Task: estimate the SG4 result for ZnAl4As4Te [R3m].
Answer: calculated smallest direct gap 1.299 eV

Q: What does vdW-DF-cx give for NbNi2Cu3Al2 [P3m1]?
A: The density of states within about 0.2 eV of the Fermi level is 0.507 states/eV per atom.

Task: estimate the HSE12 result for MgMnCoPt [P-43m] (remark: doubtful: it includes the strain energy of another functional's geometry).
Answer: energy relative to the F-43m order 81.09 meV/atom

Q: What does DFT (PBEsol) give for SrPd2In [Pmma] (-1% equibiaxial strain in (001))?
A: The volume is 21.8 Å³ per atom.

Task: estimate the optPBE-vdW result for AuCu3-type NpGa3.
Answer: formation energy -0.27 eV per atom

Q: What does DFT-LDA give for CsPbCO3H [P-6m2] (at 4.5 GPa)?
A: The electron effective mass is 0.08 electron masses.

Task: estimate the BEEF-vdW result for Ru2Co2Ni3 [Cmmm] (fixed Fe2Co2Ni3 cell).
Answer: magnetic moment 0.69 μB per atom

Q: What does GFN1-xTB (tight binding) give for Nb2Se [P4/nmm] (remark: doubtful: it relaxed to a cell whose proportions differ from the given one's by over 8%)?
A: The bulk modulus is 77 GPa.